Simulation summary

| formula | symmetry | system | expt. | functional | result |
|---|---|---|---|---|---|
| Co2InTh2 | P4/mbm | - | - | PBEsol | density 11.52 g/cm^3; decomposition energy ΔEd (compound minus competing phases) 22 meV per atom; DOS at EF 0.75 per eV per atom |
| C3HfTa2 | Pmmn | - | - | r²SCAN | density 13.89 g/cm^3; decomposition energy ΔEd (compound minus competing phases) -2 meV per atom; cohesive energy 8.37 eV per atom; DOS at EF 0.11 per eV per atom |
| BFeSi | C2/m | - | - | r²SCAN | density 5.25 g/cm^3; decomposition energy ΔEd (compound minus competing phases) 58 meV per atom; cohesive energy 5.35 eV per atom; DOS at EF 0.09 per eV per atom |
| As4Mn7Mo | P4mm | - | - | r²SCAN | density 7.14 g/cm^3; decomposition energy ΔEd (compound minus competing phases) 66 meV per atom; cohesive energy 3.60 eV per atom; DOS at EF 0.38 per eV per atom |
| Cr3Mg2N5 | R-3m | - | - | r²SCAN | density 4.99 g/cm^3; decomposition energy ΔEd (compound minus competing phases) 24 meV per atom; cohesive energy 4.63 eV per atom; DOS at EF 0.69 per eV per atom |
| Rh2GeSb | Pmc21 | - | - | r²SCAN | density 9.74 g/cm^3; decomposition energy ΔEd (compound minus competing phases) 15 meV per atom; cohesive energy 4.86 eV per atom; DOS at EF 0.15 per eV per atom |
| CuO3Pt2 | Cccm | - | - | r²SCAN | density 11.44 g/cm^3; decomposition energy ΔEd (compound minus competing phases) 28 meV per atom; cohesive energy 4.55 eV per atom |
| Mg17Rb2Te18 | P-4m2 | - | - | r²SCAN+rVV10 | density 3.82 g/cm^3; decomposition energy ΔEd (compound minus competing phases) 27 meV per atom; cohesive energy 3.14 eV per atom |
| delafossite CuGaO2 | R-3m | - | density 6.034 g/cm³ (X-ray) | r²SCAN | density 6.30 g/cm^3; decomposition energy ΔEd (compound minus competing phases) -12 meV per atom; cohesive energy 4.61 eV per atom |
| NaTa11B4Bi2 | Pmm2 | - | - | r²SCAN | density 13.86 g/cm^3; decomposition energy ΔEd (compound minus competing phases) 73 meV per atom; cohesive energy 6.94 eV per atom; DOS at EF 0.42 per eV per atom |
| Na2O13Si6 | P21/c | - | - | r²SCAN | density 2.36 g/cm^3; decomposition energy ΔEd (compound minus competing phases) 8 meV per atom; cohesive energy 6.08 eV per atom |
| Ca3F2O12Ta4 | R-3m | - | - | r²SCAN | density 6.30 g/cm^3; decomposition energy ΔEd (compound minus competing phases) 21 meV per atom; cohesive energy 6.93 eV per atom |
| GeN2Sr | P21/c | - | - | r²SCAN | density 5.14 g/cm^3; decomposition energy ΔEd (compound minus competing phases) 30 meV per atom; cohesive energy 4.52 eV per atom |
| F6O2TaV | Amm2 | - | - | r²SCAN+rVV10 | density 5.10 g/cm^3; decomposition energy ΔEd (compound minus competing phases) 6 meV per atom; cohesive energy 5.56 eV per atom |
| Ca3Ge2Mg2O12W | I41/acd | - | - | r²SCAN | density 4.72 g/cm^3; cohesive energy 5.68 eV per atom |
| STe2 | C2 | - | - | r²SCAN+rVV10 | density 5.31 g/cm^3; decomposition energy ΔEd (compound minus competing phases) 19 meV per atom; cohesive energy 2.68 eV per atom |
| Lu6CoV5O24 | F222 | - | - | r²SCAN+U | density 6.33 g/cm^3; decomposition energy ΔEd (compound minus competing phases) 48 meV per atom |
| Cd3Pb5S8 | R-3m | - | - | r²SCAN+rVV10 | density 7.11 g/cm^3; decomposition energy ΔEd (compound minus competing phases) 43 meV per atom; cohesive energy 3.43 eV per atom |
| Au3Cu5Te | P4/nmm | - | - | r²SCAN | density 12.44 g/cm^3; decomposition energy ΔEd (compound minus competing phases) 32 meV per atom; cohesive energy 3.59 eV per atom; DOS at EF 0.26 per eV per atom |
| Au3Rh2Zn3 | P21/m | ISPIN = 1 | - | r²SCAN | density 13.62 g/cm^3; cohesive energy 3.45 eV per atom; DOS at EF 0.291 per eV per atom |
| Fe7Ge4 | Cmcm | - | - | r²SCAN | density 7.98 g/cm^3; decomposition energy ΔEd (compound minus competing phases) 92 meV per atom; cohesive energy 4.35 eV per atom; DOS at EF 0.54 per eV per atom |
| Ba5BiF21Mo4O8 | P1 | - | - | r²SCAN | density 5.11 g/cm^3; decomposition energy ΔEd (compound minus competing phases) 23 meV per atom; cohesive energy 5.10 eV per atom |
| ordered BaIn1.75Al0.25Te4 | Pm | - | - | r²SCAN+rVV10 | density 5.40 g/cm^3; cohesive energy 3.51 eV per atom |
| Hg2O4S4 | P21/m | - | - | r²SCAN+rVV10 | density 5.48 g/cm^3; cohesive energy 3.23 eV per atom |